Crystal	Space group	System	Theory	Remark	Result	lab value
ordered Sn0.25Si0.75O2	C2/m	uniaxial [010] strain of -1%	PBE	-	strain energy E_s 1.382 meV/atom; stress along the uniaxial loading direction (positive for tension) -4.815 GPa	-
ordered Mg0.5Zn0.5O	R3m	-	HSE06@PBE	-	calculated bandgap 3.5 eV	Mg0.5Zn0.5O (alloy): band gap 4.5 eV (film, metastable solid solution)
RbCaI3	Pnma	-	RPBE	-	average electron effective mass 0.78 mₑ	-
AlBAs2	R3m	-	r²SCAN	without LO-TO splitting	maximum zone-center phonon frequency (no LO-TO splitting) 637 cm^-1	-
BiCu2InO4	P2/m	-	LAK	-	calculated bandgap 1.7 eV	-
MgMnO2	P3m1	-	PBE	not the ground state	lowest optical phonon frequency at Γ (imaginary shown as negative) 120.1 cm^-1	-
ZnIn2SiO6	R-3	+3% biaxial strain in the (0001) plane, other dimensions held	PBE	-	average electron effective mass 0.18 mₑ	-
ordered In0.5Al0.5GaS3	Cm	uniaxial [010] strain of +0.75%	PBEsol	-	strain energy E_s 0.352 meV/atom; stress along the uniaxial loading direction (positive for tension) 0.814 GPa	-
ordered TiNiGe0.5Si0.5	Pmn21	-	PBE	-	formation energy from the elements -0.8 eV/atom	-
GaAl2AsSb2	Pm	+2.25% shear, axes [010] and [100]	PBE	-	mean NN distance 2.576 angstrom; shortest center-to-vertex distance in the As coordination polyhedron 2.492 angstrom; longest As–neighbour distance in the first coordination sphere 2.591 angstrom	-
ordered Sn0.1Ge0.9	Imm2	-	r2SCAN+D3(BJ)	doubtful: it includes the strain energy of another functional's geometry	formation energy from the elements 0.0 eV/atom	-
LuGaAl2O6	R3	-	PBE	-	calculated bandgap 3.6 eV	-
PbSn4S5	I4/mmm	-	PBEsol	-	a 4.085 angstrom; c 28.89 angstrom; mass per unit volume 5.802 g/cc; mean NN distance 2.843 angstrom	PbSn4S5 (montesite): density 5.66 g/cm³ (natural, massive; species status uncertain)
Nb5Cu4Si4	I4/m	+1% (001) biaxial strain	r²SCAN	-	calculated bandgap 0.0 eV	-
V2CSi	R-3m	-	PBEsol	-	cell volume per atom 11 Å³ per atom	-
ordered Mg2Sn0.5Si0.5O4	F-43m	-	MACE-MPA-0 (machine-learned potential)	without LO-TO splitting	maximum zone-center phonon frequency (no LO-TO splitting) 755 cm^-1	-